Formula & System & Method & Remark & E_el(quartet) − E_el(doublet) [eV] \\
\hline
gaseous MoCl2(PMe3)2⁻ & doublet, anion of: dichlorobis(trimethylphosphine)molybdenum & ωB97M-V//ωB97X-D3(BJ) & a ground state's spin is unsure & 0.03 \\
gaseous NiI(NH2)⁺ & doublet, rearranged, cation of: amidoiodonickel & PBE0-D3(BJ)//ωB97X-D3(BJ) & a ground state's spin is unsure & 0.03 \\
gaseous Ru(iPrCp) & name: (isopropylcyclopentadienyl)ruthenium & ωB97M-V//ωB97X-D3(BJ) & - & 0.29 \\
gaseous Ir(O2CH)⁻ & doublet, rearranged, anion of: (formato)iridium & PBE0-D3(BJ)//ωB97X-D3(BJ) & a ground state's spin is unsure & 0.00 \\
gaseous CoCp(CO)(N2)⁺ & doublet, cation of: carbonyl(cyclopentadienyl)(dinitrogen)cobalt & ωB97M-V//ωB97X-D3(BJ) & - & 0.46 \\
gaseous OsOCl & name: chlorooxoosmium & B2GP-PLYP-D3(BJ)//ωB97X-D3(BJ) & - & 0.46 \\
gaseous RhI3⁺ & doublet, rearranged, cation of: rhodium triiodide & r²SCAN-D4//ωB97X-D3(BJ) & a ground state's spin is unsure & 0.20 \\
gaseous RhCl2(OH)⁺ & doublet, cation of: dichloro(hydroxo)rhodium & PBE0-D3(BJ)//ωB97X-D3(BJ) & - & 0.10 \\